Computed values

tetragonal Co3Cu2Se4 in P-4m2, species: I by r2SCAN → energy given off on taking up solid I 0.43 eV per I atom, mass that the first step takes up as I 25.6 %